an intermediate of the gas-phase ligand exchange Ta((CH3)3CN)(N(CH3)2)3 + AlH(CH3)2 → TaH((CH3)3CN)(N(CH3)2)2 + Al(N(CH3)2)(CH3)2, singlet, with both the old and the new bonds
functional: ωB97X-D3(BJ)
Ta-N distance (bond that the reaction breaks): 2.18 Å
Ta-N Mayer bond order (bond that the reaction breaks): 0.61
Al-H distance (bond that the reaction breaks): 1.67 Å
Al-H Mayer bond order (bond that the reaction breaks): 0.58
Ta-H distance (bond that the reaction forms): 2.15 Å
Ta-H Mayer bond order (bond that the reaction forms): 0.29

Mo (Im-3m), Ta-N pair (Ta on Mo's site and interstitial N), 108-site supercell
functional: DFT-r2SCAN
Ta-N distance (in the most stable configuration found): 2.19 Å

reactant complex of the gas-phase protolysis Ta((CH3)3CN)(N(CH3)2)3 + CH3OH → Ta((CH3)3CN)(N(CH3)2)2(CH3O) + HN(CH3)2, singlet
functional: ωB97X-D3(BJ)
Ta-N distance (bond that the reaction breaks): 2.02 Å
Ta-N Mayer bond order (bond that the reaction breaks): 0.97
H-O distance (bond that the reaction breaks): 0.97 Å
H-O Mayer bond order (bond that the reaction breaks): 0.94
Ta-O distance (bond that the reaction forms): 3.76 Å
Ta-O Mayer bond order (bond that the reaction forms): 0.04